Simulation summary

Crystal & Symmetry & Case & Functional & Remark & Orientationally averaged effective hole mass (harmonic average) [m0] \\
\hline
As$_{2}$S$_{2}$Se & R3m, #160 & +1% (0001) biaxial strain & rev-vdW-DF2 & doubtful & 0.512 \\
Sr$_{2}$ZnPBi & P2$_{1}$/m, #11 & - & DFT-r2SCAN & - & 0.122 \\
SrS3 & Aea2 & - & DFT (LDA) & - & 0.594 \\
C$_{34}$H$_{54}$Te$_{2}$ & P$\bar{1}$, #2 & - & r²SCAN+D3(BJ) & doubtful: the cell isn't fully relaxed & 1.835 \\